Computed values

Ga2AlInAs2BiSb [Pm] | PBE+D3(BJ) (remark: doubtful: it includes the strain energy of another functional's geometry) | Ga2AlInAs2Sb2–Ga2AlInAs2Bi2 mixing energy (Pm endmembers as reference): 4.700 meV atom⁻¹
ferroelectric lithium metatantalate(11-20), 7.7 Å film | DFT (PBE) | CBM depth below vacuum: 3.85 eV